First-principles data

the aqueous cleavage of the Si-N bond of Si(NHSiH3)2(NH2)-NH2 (a cluster model of silicon nitride) by H3PO4 with H3O⁺, 3 further explicit waters, etchant at 1 mol/L, its parts already together, associative path by B3LYP-D4/C-PCM (remark: this method missed its lab check; ωB97M-V's Si-N barriers are far below those from measured etch rates) => ΔG at 25 °C from the lower to the upper of the two points defining the ωB97M-V barrier 17.6 kJ mol⁻¹
hydroxylated α-Al2O3(0001), with 15.3 bridging OH per nm², band of the rock of CH3 bonded to Si (mixed with the antisymmetric Si-C stretch of CH3 bonded to Si; Al-O stretch of OH bonded to two Al; the 3rd highest in wavenumber of 3 such; 2 modes per cell) at the reacting site after the step O-H* + SiMe3(NMe2) → O-SiMe3* + HNMe2, 1.4 nm² cell by r2SCAN+rVV10 (remark: the product may have lower forms) => portion of the band attributable to the stated motion 50 %
surface reaction TaF<sub>5</sub>_ad → TaF<sub>4</sub>_ad + F_ad on Si-terminated TaSi<sub>2</sub>(10-12) in the presence of 6.5 coadsorbed I per nm², lateral cell area: 1.53 nm² by optB88-vdW//rev-vdW-DF2 (remark: the same calculation in rev-vdW-DF2 missed its lab check on clean surfaces' barriers; the surface itself rearranges; an adsorbed state may be short-lived; the search may have missed a lower arrangement of the layer) => forward activation barrier from the adsorbed reactant 1.46 eV
Al-site Ti in the Σ5 (210)/[001] symmetric tilt GB of RuAl with the CsCl structure, solute coverage of 0.84 nm⁻² by r²SCAN (remark: not checked against measurements; the solute's site lies off the boundary plane) => E<sub>seg</sub> at the most stable site vs. the same site type in bulk RuAl (negative if bound) 0.00 eV
GaN(0001) with F at three quarters of a monolayer relative to top Ga, after HF adsorption of 7.6 per nm², A = 1.05 nm² per surface cell by r2SCAN+rVV10 (remark: a rebuilt layer, which a real surface needn't reach; from a provisional projection; the polar slab has an unscreened field) => average F-Ga ICOHP for added F bonded to 2 Ga (at least one of them more than 0.6 Å above the F) -4.18 eV, bond order (ICOBI) averaged over the bonds from added F to its Ga neighbours (2 bonded, one or more over 0.6 Å higher than the F) 0.36
α-cristobalite SiO<sub>2</sub>(101) slab with single (Q3) silanols at a coverage of 4.9 nm⁻², Cl atom (in Cl2H2NV; bonded to V; one of 2 alike) of the adsorbed product of the step O-VCl3* + NH3 → O-VCl2(NH2)* + HCl (earlier: VCl4 binds at O-H and loses Cl as HCl), at a coverage of 0.61/nm² by r2SCAN ΔSCF on r2SCAN+rVV10 geometries (remark: not checked against measurements; the product may have lower forms) => Cl 2p3/2 core-level shift (CLS) from the line of Cl bound to H in gas-phase HCl -2.50 eV, initial-state term of ΔE<sub>B</sub>(Cl 2p3/2) relative to Cl attached to H in HCl gas -0.24 eV, final-state contribution to the Cl 2p3/2 core-level shift relative to Cl bonded to H in gas-phase HCl -2.26 eV
hydroxylated (001) surface of anatase TiO<sub>2</sub> with 4.7 terminal OH groups per nm², surface O atom (bonded to 2 H and Ti; donating an H bond to Br, donating an H bond to O; 0.1 Å above the adsorbate-free surface's top heavy atom) beside reacted HBr (split into Br (with no bond to the surface) and H (on O)), at a coverage of 0.78/nm² by r2SCAN on r2SCAN+rVV10 geometries (remark: the real surface's full reconstruction is left out; other products may be lower) => ground-state QTAIM charge of O -1.29 e, atoms-in-molecules (AIM) charge on O with the core vacancy present and its charge counted -0.81 e
Ti<sub>5</sub>Si<sub>3</sub> (P6<sub>3</sub>/mcm), argon trapped by the titanium vacancy, lowest of the inequivalent Ti sites, Ar with 5 Ti and 3 Si neighbours, vacancy formation included, Ar referenced to Ar gas, removed Ti to the pure element by r2SCAN+rVV10 on rescaled r2SCAN geometries (remark: not checked against measurements) => solution energy without ZPE correction 6.77 eV, zero-point-corrected dissolution energy (zero-point term from r²SCAN) 6.80 eV
Mo_Si near the amorphous SiO<sub>2</sub>/MoS<sub>2</sub> monolayer heterointerface, 4.2 Å into the amorphous SiO2 from interface 2, at a site bonded to 4 O, Fermi level at the VBM of monolayer MoS2, against bcc Mo and Si by HSE06+D3(BJ) (remark: one site in one model; a hybrid's energy for a metal is a doubtful reference; not checked against measurements) => formation energy, charge state +1 4.46 eV, formation energy, charge state 0 5.00 eV
third intermediate, OH⁻(aq) cleavage of Si-N in SiF<sub>3</sub>-N(CH<sub>3</sub>)SiH<sub>3</sub> (cluster model of SiCN), 3 further explicit waters, etchant at 1 mol/L, associative path; at this point: adduct by B3LYP-D4/C-PCM => distance between the central Si and the leaving N 2.051 Å, new-bond length d(Si–O) 1.590 Å, bond angle between the newly attached and departing groups 89 degrees
Langmuir–Hinshelwood step Ir(acac)3* + H* → Ir(acac)2* + Hacac* over Ir(100), Hacac: acetylacetone (enol), acac: acetylacetonate by RPBE//rev-vdW-DF2 (remark: only an estimate, as no saddle converged) => activation energy E<sub>a</sub> (reference: reactants adsorbed separately) 2.18 eV
an extra Ni atom in hydrogenated amorphous silicon carbonitride (SiCN:H) with 21% H, mean over cells' lowest sites by PBEsol on r2SCAN geometries (remark: not checked against measurements; the glass is a bond-switching model; the guest binds to a flaw of the glass in some cells) => (2+/0) thermodynamic transition level above the valence band edge 0.73 eV, (0/-) thermodynamic transition level above the valence band edge 1.66 eV
V_O–H pair near the SiO<sub>2</sub>/GaN heterointerface on the polar faces, 5.8 Å from the Ga-face GaN (0001) interface (interface 1) into the amorphous SiO<sub>2</sub> by HSE06 (remark: one site in one model) => total spin moment in charge state 0 1 μ_B, nearest-neighbor distance of the H atom, to Si, charge state 0 1.464 Å, IAO-based partial atomic charge on H at total charge 0 -0.18 e, Hirshfeld spin moment of the Si atom carrying the most spin, charge state 0 0.67 μ_B
gaseous AlBr3(OMe2), name: tribromo(dimethyl ether)aluminium by binary-encounter-Bethe (BEB) theory on G0W0 levels//ωB97X-D3(BJ) (remark: not checked against measurements) => total electron ionization cross section at 12 eV 1.28 Å², total electron ionization cross section at 15 eV 4.75 Å², total electron ionization cross section at 20 eV 10.2 Å², total electron ionization cross section at 30 eV 17.4 Å², total electron ionization cross section at 50 eV 22.5 Å², total electron ionization cross section at 70 eV 23.1 Å²
HiPr-amd adsorbed on Al/Cu-terminated η2-CuAl(001) (axes b < c < a), HiPr-amd: N,N'-diisopropylacetamidine by r2SCAN+rVV10//rev-vdW-DF2 (remark: the same calculation in rev-vdW-DF2 missed its lab check on binding energies) => adsorption Gibbs free energy ΔG<sub>ads</sub>(T, p) at T = 200 °C and p = 10 Pa, harmonic approximation -0.44 eV, adsorption Gibbs free energy ΔG<sub>ads</sub>(T, p) at T = 300 °C and p = 10 Pa, harmonic approximation -0.11 eV, adsorption Gibbs free energy ΔG<sub>ads</sub>(T, p) at T = 400 °C and p = 10 Pa, harmonic approximation 0.22 eV
wurtzite AlN (P63mc), Si on Al's site next to Zr on Al's site, in its lowest form at each charge by HSE06 (remark: not checked against measurements) => defect level E(+1/0) − E<sub>v</sub>, hydrostatic strain with ΔV/V₀ = -1.5% 4.727 eV, defect level E(+1/0) − E<sub>v</sub>, hydrostatic strain with ΔV/V₀ = +1.5% 4.688 eV, (+1/0) charge transition level above the VBM at -2% biaxial strain in the (001) plane 4.915 eV, (+1/0) charge transition level above the VBM at +2% biaxial strain in the (001) plane 4.494 eV, (+1/0) charge transition level above the VBM at -1% strain under uniaxial stress along [100], most favorable defect orientation 4.759 eV, (+1/0) charge transition level above the VBM at +1% strain under uniaxial stress along [100], most favorable defect orientation 4.675 eV